{"formula": "In3Te4", "sg": "R-3m", "case": "Se-on-Te substitution (3-fold site), 1 in 16", "xc": "PET-OMat-S (machine-learned potential)", "remark": "doubtful: it includes the strain energy of another functional's geometry", "energy of substitution [eV]": -0.35}
{"formula": "Si3C2Ge", "sg": "P21", "case": "B-on-C substitution (site 1 of 2), 1 in 8", "xc": "PBE", "remark": "doubtful: it includes the strain energy of another functional's geometry", "energy of substitution [eV]": 0.22}
{"formula": "HfTiSe4", "sg": "P-3m1", "case": "Bi substituting for Se (next to 3 Ti), 1 in 16", "xc": "PBE+D3(BJ)", "energy of substitution [eV]": 1.81}
{"formula": "TiO2", "sg": "I4/m", "case": "Hf substituting for Ti, 1 in 12", "xc": "PET-OMat-S (machine-learned potential)", "energy of substitution [eV]": -1.21}
{"formula": "Sr2TiNbO6", "sg": "I4/m", "case": "Ca substituting for Sr, 1 in 6", "xc": "SCAN", "remark": "doubtful: it includes the strain energy of another functional's geometry", "energy of substitution [eV]": 0.38}
{"formula": "ZrHf3C2N2", "sg": "I4/mmm", "case": "O-on-N substitution, 1 in 8", "xc": "r2SCAN", "energy of substitution [eV]": -1.54}
{"formula": "4Hb-TaSe2", "case": "I-on-Se substitution (site 1 of 2), 1 in 24", "xc": "PET-MAD-S 1.6 (machine-learned potential)", "remark": "doubtful: it includes the strain energy of another functional's geometry", "energy of substitution [eV]": 0.46}
{"formula": "ZnMg4O5", "sg": "R-3m", "case": "Ag-on-Mg substitution (site 2 of 2), 1 in 16", "xc": "PBEsol", "energy of substitution [eV]": 6.53}
{"formula": "Cd2SeTe", "sg": "R3m", "case": "As-on-Te substitution, 1 in 7", "xc": "optB88-vdW", "remark": "doubtful", "energy of substitution [eV]": 1.30}
{"formula": "ZnHg2CdTe4", "sg": "I-4", "case": "Ga-on-Cd substitution, 1 in 4", "xc": "r2SCAN+D4+SOC", "remark": "doubtful: it includes the strain energy of another functional's geometry", "energy of substitution [eV]": 1.04}
{"formula": "WGeSi", "sg": "I4mm", "case": "Sb-on-Ge substitution, 1 in 9", "xc": "r2SCAN+SOC", "remark": "doubtful: it includes the strain energy of another functional's geometry", "energy of substitution [eV]": 1.68}
{"formula": "GeBi2Te4", "sg": "R-3m", "case": "As-on-Te substitution (3-fold site), 1 in 16", "xc": "rev-vdW-DF2", "energy of substitution [eV]": 0.77}
{"formula": "AlGa", "sg": "Pm", "case": "Zn-on-Al substitution (next to 8 Al and 4 Ga), 1 in 16", "xc": "PBEsol", "remark": "doubtful", "energy of substitution [eV]": 0.14}
{"formula": "Ti2SSe3", "sg": "P3m1", "case": "Te-on-Se substitution (site 2 of 3), 1 in 12", "xc": "PET-MAD-S 1.6 (machine-learned potential)", "remark": "doubtful: it includes the strain energy of another functional's geometry", "energy of substitution [eV]": 0.75}
{"formula": "MoTaS4", "sg": "P-6m2", "case": "N-on-S substitution (next to 3 Mo), 1 in 16", "xc": "MACE-MPA-0 (machine-learned potential)", "remark": "doubtful: it includes the strain energy of another functional's geometry", "energy of substitution [eV]": 1.89}
{"formula": "Si5C4Ge", "sg": "Cm", "case": "P substituting for Si (site 3 of 5), 1 in 15", "xc": "PBEsol", "energy of substitution [eV]": 1.33}
{"formula": "ZnCdSeS", "sg": "Pmm2", "case": "As-on-S substitution, 1 in 8", "xc": "LDA", "remark": "doubtful: it includes the strain energy of another functional's geometry", "energy of substitution [eV]": 2.36}
{"formula": "NbTa4C5", "sg": "C2/m", "case": "N-on-C substitution (next to 6 Ta), 1 in 15", "xc": "PBE", "energy of substitution [eV]": -0.75}
{"formula": "HfTiO4", "sg": "P21212", "case": "Nb substituting for Ti, 1 in 4", "xc": "r2SCAN", "remark": "doubtful", "energy of substitution [eV]": 1.65}
{"formula": "GeSi2C2Sn", "sg": "P3m1", "case": "P-on-C substitution (next to 4 Si), 1 in 8", "xc": "PET-OMat-S (machine-learned potential)", "energy of substitution [eV]": -1.15}
{"formula": "In4P2AsSb", "sg": "P1", "case": "Te-on-Sb substitution, 1 in 4", "xc": "r2SCAN+rVV10", "remark": "doubtful: it includes the strain energy of another functional's geometry", "energy of substitution [eV]": 0.08}
{"formula": "BaSrTi2O6", "sg": "Pmm2", "case": "Fe substituting for Ti (site 1 of 2), 1 in 8", "xc": "r2SCAN", "remark": "doubtful: the run may have ended in a false, metastable or unconverged electronic or spin state", "energy of substitution [eV]": 6.80}
{"formula": "Pd3P2S8", "sg": "P-3m1", "case": "Sn-on-P substitution, 1 in 4", "xc": "PBE+D3(BJ)", "energy of substitution [eV]": 1.12}
{"formula": "CoFeLi2O4", "sg": "R-3m", "case": "Zn-on-Li substitution, 1 in 8", "xc": "PBEsol", "energy of substitution [eV]": 2.67}
{"formula": "GeSb2Te4", "sg": "R3m", "case": "Se-on-Te substitution (next to 3 Sb), 1 in 16", "xc": "rev-vdW-DF2", "energy of substitution [eV]": -0.13}
{"formula": "Co2B", "sg": "I4/mcm", "case": "Se substituting for B, 1 in 8", "xc": "PET-OMat-S (machine-learned potential)", "energy of substitution [eV]": 2.99}
{"formula": "TiZr3N4", "sg": "R-3m", "case": "Hf-on-Zr substitution (site 2 of 2), 1 in 12", "xc": "PET-OMat-S (machine-learned potential)", "energy of substitution [eV]": -0.08}
{"formula": "D0a Ni3Nb", "case": "Ta-on-Nb substitution, 1 in 8", "xc": "MACE-MPA-0 (machine-learned potential)", "energy of substitution [eV]": -0.26}
{"formula": "In4Se3S", "sg": "P3m1", "case": "As-on-Se substitution (site 1 of 3), 1 in 12", "xc": "r2SCAN+D3(BJ)", "remark": "doubtful: it includes the strain energy of another functional's geometry", "energy of substitution [eV]": 1.78}
{"formula": "GaAl3O6", "sg": "R3", "case": "Zn-on-Al substitution (site 2 of 3), 1 in 12", "xc": "PBE", "energy of substitution [eV]": 6.02}
{"formula": "Ga2AlAs3", "sg": "I-4m2", "case": "Ge substituting for Al, 1 in 5", "xc": "r2SCAN", "remark": "doubtful: it includes the strain energy of another functional's geometry", "energy of substitution [eV]": 2.20}
{"formula": "permingeatite (Cu3SbSe4)", "case": "Sn-on-Sb substitution, 1 in 4", "xc": "r2SCAN", "energy of substitution [eV]": -0.98}